DFT results

| Compound | Symmetry | System | Functional | Result |
|---|---|---|---|---|
| Ge2 Se3 Sn1 | Cm, no. 8 | ε$_{biax}$ = -1.6% in the (001) plane | SevenNet-0 (machine-learned potential) | V/N 26.0 Å³ per atom |
| Al6 As1 P5 | P3m1, no. 156 | - | HSE06@PBE | calculated bandgap 1.98 eV |
| B2 W$_{0.5}$Mo$_{0.5}$ | Pm$\bar{3}$m, no. 221 | starting from the CsCl-type structure | AM05 | bulk elastic modulus 305 GPa |
| ordered Mg$_{0.5}$Zn$_{1.5}$CuO$_{3}$ | R3, no. 146 | using the MgCd$_{2}$Zn$_{3}$O$_{6}$ cell parameters | DFT (PBE) | average distance from each atom to its closest neighbor 2.056 Å; average distance from the Cu site to its 4 nearest neighbors 2.080 Å |